DFT results

tetragonal Al₆PtBa (space group P4/mmm) was studied in rSCAN, where its density of states within about 0.2 eV of the Fermi energy equals 0.276 states/eV per atom.